A substitutional iron impurity at the indium site in bixbyite indium oxide (charge +1, spin 2, on the In site with 6 O at a mean 2.19 Å, about C2 symmetry, nucleus: In with 6 O at 2.16 to 2.32 Å, 3.81 Å from the atom with the most spin, mean of 2 alike) was studied in r²SCAN on HSE06 geometries (remark: the isotropic part lacks core polarization), where its ¹¹⁵In isotropic hyperfine constant equals 8.47 MHz and its anisotropic ¹¹⁵In hyperfine interaction constant b (A∥ = a + 2b) equals 0.61 MHz.